First-principles data

With MACE-MPA-0+D3(BJ) (machine-learned potential), we obtain for Hf3Zr3Si2O16 (space group F222) a compression modulus of 242 GPa. Calculations on HfTa2Nb2C5 (space group Imm2) with PET-OMAD-S (machine-learned potential) yield a compression modulus of 278 GPa. With GFN1-xTB (tight binding), we obtain for Sn2Ge3Si7 (space group P3m1) a compression modulus of 74 GPa. Calculations on InGaAlP3 (space group Imm2) with PBE yield a compression modulus of 72 GPa. Calculations on Na2Au2PbGe (space group Cm) with PBE yield a compression modulus of 42 GPa. Calculations on In3PSb2 (space group P3m1) with SevenNet-l3i5 (machine-learned potential) yield a compression modulus of 42 GPa. With PET-OMat-S (machine-learned potential), we obtain for Ni3In2Bi2 (space group C2/m) a compression modulus of 84 GPa. With PET-OMat-S (machine-learned potential), we obtain for Fe4TeS7 (space group R3) a compression modulus of 150 GPa. Calculations on cubic cadmium monosulfide (space group F-43m) with SevenNet-0 (machine-learned potential) yield a compression modulus of 51 GPa. In experiments on CdS (wurtzite, P63mc), the bulk modulus is 62 GPa (298 K). With MACE-MPA-0 (machine-learned potential), we obtain for HfTi2Co3Ge2Si (space group Pm) a compression modulus of 178 GPa. Calculations on BaSrHf6O12 (space group R3m) with MACE-MPA-0 (machine-learned potential) yield a compression modulus of 121 GPa. With PET-MAD-S 1.6 (machine-learned potential), we obtain for In2Ga4N3As3 (space group Cm) a compression modulus of 65 GPa. Calculations on CdZn4S5 (space group R3m) with PBEsol yield a compression modulus of 74 GPa. Calculations on AuCuSn2 (space group P312) with PET-OMAD-S (machine-learned potential) yield a compression modulus of 85 GPa. Calculations on Cd2Zn8Te5SSe4 (space group Pm) with PET-OMat-S (machine-learned potential) yield a compression modulus of 46 GPa. Calculations on Co2Cu3 (space group Immm) with MEAM (force field) yield a compression modulus of 164 GPa.